Calculated properties

With r²SCAN, we obtain for Cd<sub>2</sub>SnGeAs<sub>4</sub> [Ama2, orthorhombic] a density of electronic states g(E) within roughly 0.4 eV on either side of the Fermi level of 0.185 states/eV per atom.
With PBEsol, we obtain for FePt5 [P4/mmm] (spins up-up-down) a density of electronic states g(E) within roughly 0.4 eV on either side of the Fermi level of 1.304 states/eV per atom, a spin polarization P close to the Fermi level of 0.54 %, a maximum local spin moment of 2.935 μB and a total energy with respect to the ferromagnetically initialised state of 87.80 meV per Fe atom.
With HSE06, we obtain for CaCuAuSn<sub>2</sub> [P1, triclinic] a density of electronic states g(E) within roughly 0.4 eV on either side of the Fermi level of 0.321 states/eV per atom.
With BEEF-vdW, we obtain for FeCoNi4 [P21/m] a density of electronic states g(E) within roughly 0.4 eV on either side of the Fermi level of 1.073 states/eV per atom, a spin polarization P close to the Fermi level of -62.71 % and a maximum local spin moment of 2.751 μB.
Calculations on WNbSeTe<sub>3</sub> [P3m1, trigonal] (applied [1-100]–[11-20] shear of +2.25%) with r²SCAN yield a density of electronic states g(E) within roughly 0.4 eV on either side of the Fermi level of 0.461 states/eV per atom.
With LDA (VWN), we obtain for LaMn2Si2C [P4/mmm] (spins ferromagnetic) a density of electronic states g(E) within roughly 0.4 eV on either side of the Fermi level of 0.733 states/eV per atom, a spin polarization P close to the Fermi level of -1.75 % and a maximum local spin moment of 0.067 μB.
Calculations on Pd<sub>10</sub>Au<sub>2</sub>SeS [I4/mmm, tetragonal] (uniaxial strain ∥ [001]: +2%, transverse dimensions constant) with r²SCAN yield a density of electronic states g(E) within roughly 0.4 eV on either side of the Fermi level of 0.631 states/eV per atom and a stress along the uniaxial loading direction (positive for tension) of 3.842 GPa.
Calculations on Ga<sub>5</sub>AlN<sub>2</sub>As<sub>4</sub> [Cm, monoclinic] (+1.5% strain applied along the [001] axis) with LDA yield a density of electronic states g(E) within roughly 0.4 eV on either side of the Fermi level of 0.037 states/eV per atom.
Calculations on Ta<sub>6</sub>W<sub>5</sub>Co [Immm, orthorhombic] with r²SCAN yield a density of electronic states g(E) within roughly 0.4 eV on either side of the Fermi level of 0.604 states/eV per atom, an arithmetic mean of the Voigt and Reuss shear moduli of 102.6 GPa, a Young's modulus E in the Hill approximation of 271.0 GPa, a ν (Hill average) of 0.321, a longitudinal sound velocity v<sub>l</sub> (polycrystalline) of 4.727 km s⁻¹ and a transverse sound velocity v<sub>t</sub> of the polycrystalline aggregate of 2.427 km s⁻¹.
With PBEsol, we obtain for MnNi<sub>2</sub>Al<sub>3</sub> [P4/mmm, tetragonal] a density of electronic states g(E) within roughly 0.4 eV on either side of the Fermi level of 0.476 states/eV per atom and a maximum local spin moment of 2.057 μB.
Calculations on CoV<sub>3</sub>Ge<sub>2</sub> [P3m1, trigonal] with PBEsol yield a density of electronic states g(E) within roughly 0.4 eV on either side of the Fermi level of 0.993 states/eV per atom, a spin polarization P close to the Fermi level of -1.72 % and a maximum local spin moment of 0.341 μB.
With vdW-DF-cx, we obtain for ScGeTe<sub>4</sub> [Cmc2<sub>1</sub>, orthorhombic] (P = 1.5 GPa) a density of electronic states g(E) within roughly 0.4 eV on either side of the Fermi level of 0.412 states/eV per atom.
With PBEsol, we obtain for pyrochlore Lu<sub>2</sub>V<sub>2</sub>O<sub>7</sub> (P = 4 GPa) (remark: doubtful: the average over energy may be far from the value at the Fermi level itself, and can even change the other way) a density of electronic states g(E) within roughly 0.4 eV on either side of the Fermi level of 0.476 states/eV per atom.
With HSE06, we obtain for Ta6PdSn [P3] (remark: doubtful: the average over energy may be far from the value at the Fermi level itself, and can even change the other way) a density of electronic states g(E) within roughly 0.4 eV on either side of the Fermi level of 0.755 states/eV per atom.
Calculations on Mg<sub>4</sub>Sn<sub>2</sub>STe<sub>5</sub> [P3m1, trigonal] with LDA yield a density of electronic states g(E) within roughly 0.4 eV on either side of the Fermi level of 0.056 states/eV per atom.
With r2SCAN-L, we obtain for Sr<sub>4</sub>Ir<sub>4</sub>Ga<sub>2</sub>SiGe [I4mm, tetragonal] a density of electronic states g(E) within roughly 0.4 eV on either side of the Fermi level of 0.481 states/eV per atom.